crystal, case, functional, remark, segregation energy from the same sort of site in bulk NiAl (negative if bound) at the most stable site [eV]
Si substituting for Al at the Σ9 (221)[1-10] symmetric tilt grain boundary in CsCl-type NiAl, 1.35 solute atoms per nm², DFT-PBEsol, not checked against measurements; a lower structure may exist, -0.38